Computed values

alpha-MoSi2 (I4/mmm), averaged over orientations, single crystal with fully diffuse surfaces
functional: PBEsol + a Boltzmann size-effect model
remark: not checked against measurements; its bulk resistivity comes from a calculation that missed its lab check
thin-film resistivity at 295 K (5 nm thick): 64.2 μΩ cm
thin-film resistivity at 295 K (10 nm thick): 41.7 μΩ cm
thin-film resistivity at 295 K (20 nm thick): 29.1 μΩ cm
thin-film resistivity at 295 K (50 nm thick): 20.9 μΩ cm

monolayer GeSe (SnS type), at -2% strain along the zigzag axis with the other axis held, in a form with no polar shift, on the polar form's lattice
functional: r²SCAN
remark: not checked against measurements; the gap closes away from the polar form, so it's sensitive to the k-mesh
energy relative to the polar form: 747.76 meV per 4-atom cell

gaseous Ta(NEt)Br3⁺, doublet, cation of: tribromo(ethylimido)tantalum
functional: ωB97X-D3(BJ)
zero-point energy: 1.939 eV

wz-AlN with Si and compensating vacancies on 6.25% and 2.08% of the cation lattice sites, respectively, (0001) monodomain film, in-plane biaxial strain -3%, a single quasi-random Al44Si3N48 configuration
functional: GGA-PBEsol
remark: the same calculation in r2SCAN+rVV10 missed its lab check
piezoelectric constant d33,f of a clamped film (along its normal): 2.56 pm/V

isolated neutral S–Pb diatomic system, lowest potential curve found, separated-atom asymptote set to zero
functional: scalar-relativistic Hartree-Fock
remark: not checked against measurements
interaction energy (0.7 Å apart): 651.4 eV
interaction energy (0.8 Å apart): 396.4 eV
interaction energy (0.9 Å apart): 246.8 eV

RuAl (Pm-3m), substrate-free layer, 1.94 nm thick, parallel to the (100) plane, 13-atomic-layer slab with two Al-terminated surfaces
functional: PBEsol on rescaled r2SCAN geometries
remark: this method missed its lab check on elements' work functions
work function: 3.24 eV

4H-SiC (P6_3mc), interstitial P atom, 4H polytype, +3 charge state, defect concentration 1×10²⁰ cm⁻³, free-carrier scattering neglected, directionally averaged
functional: PBEsol (partly with r2SCAN force constants) + T-matrix and Boltzmann transport
remark: the same calculation in r2SCAN missed its lab check on dopants that give free carriers; the defect's scattering is probably a little low; from a small supercell, whose images affect the defect strongly; the force constants are rough
lattice thermal conductivity at 200 K: 429 W/(m K)
lattice thermal conductivity at 400 K: 166 W/(m K)
lattice thermal conductivity at 600 K: 108 W/(m K)

reaction AlI3* + CuCl* → AlClI3* + Cu* on the Al-terminated θ-CuAl2(001) surface
functional: r2SCAN+rVV10//rev-vdW-DF2
remark: the same calculation in rev-vdW-DF2 missed its lab check; further bonds break past the saddle; the top lies below the separated reactants or products
activation barrier from the separately adsorbed reactants: 0.01 eV

2H-MoS2 (P6_3/mmc), Ru substituting for Mo
functional: HSE06
distance from the Ru atom to its nearest neighbour, S (charge -1): 2.31 Å
displacement of the Ru atom from the lattice site (charge -1): 0.29 Å

low-cristobalite SiO2(101) with surface Si–CH3 species at an areal density of 4.9 nm⁻², surface C atom (bonded to 3 H, and to C of the adsorbate; 1.6 Å above the adsorbate-free surface's top heavy atom) beside reacted CO2 (turned into C2H3O2 (with CH3 from the slab, on Si)), areal coverage of 0.61 per square nanometer
functional: r2SCAN on r2SCAN+rVV10 geometries
remark: other products may be lower
Bader charge of C (ground state): 0.12 e
Bader charge of C (with the core hole, counting its charge): -1.12 e

GaCl3 adsorbed on bare bixbyite In2O3(111), coverage 0.56 per nm², intact
functional: ωB97M-V//r2SCAN+rVV10
remark: not checked against measurements; counts from the monomer, though the vapour can be largely dimers
adsorption energy (negative if bound): -2.93 eV

Cu(100) with 1.0 Br per nm² on its terrace, etch step *CuBr + *Br → CuBr2(g) (the Cu is an adatom, and takes Br from the terrace), 1.01 nm² cell
functional: RPBE//r2SCAN+rVV10
remark: not checked against measurements; a higher saddle may lie on the way; the open-shell product is less sure
overall barrier (largest rise from any state to a later one, desorption included): 2.13 eV

ZrSiO4 (I41/amd), vacancy of Si, charge -3, spin 1/2, about Cs symmetry, nucleus: Zr with 8 O at 1.98 to 2.41 Å, 2.15 Å from the atom with the most spin
functional: DD-PBE0 on HSE06 geometries
remark: this charge is never the stable one; the isotropic part is numerically unsure by about 3 MHz; the isotropic part lacks core polarization
isotropic ⁹¹Zr hyperfine coupling a: -3.77 MHz

RhCp adsorbed on Rh(211)
functional: rev-vdW-DF2
remark: this method missed its lab check
formation energy (against Rh(s), CH4(g) and H2(g)): 3.76 eV

gaseous TiCl2(OH)⁻, triplet, anion of: dichloro(hydroxo)titanium
functional: B2GP-PLYP-D3(BJ)//ωB97X-D3(BJ)
remark: the singlet is spin-contaminated, so the true gap may differ much; a structure keeps a stray imaginary mode
electronic energy of the singlet relative to the triplet: 0.27 eV

indium gallium oxide (amorphous, 3 In per 1 Ga), O atom (bonded to 4 In; 2.83 Å from the defect) at an O vacancy (charge 0; the missing O was bonded to 3 In and 1 Ga; nearest metals Ga at 1.6 Å, In at 1.9 Å, In at 2.4 Å, In at 2.5 Å and In at 3.7 Å)
functional: r²SCAN
remark: such values missed their lab check; a learned potential made the glass
quadrupole coupling C_Q of ¹⁷O: -3.01 MHz
field-gradient asymmetry η: 0.69